## barium silver arsenide (BaAg<sub>4</sub>As<sub>2</sub>) (space group No. 136), Si replacing As, 1 out of 8
r2SCAN+SOC results
remark: doubtful: it includes the strain energy of another functional's geometry
energy of substitution: 1.1 eV

## BaTiO3 (space group Amm2), Ru substituting for Ti, 1 in 6
r²SCAN results
energy of substitution: 6.9 eV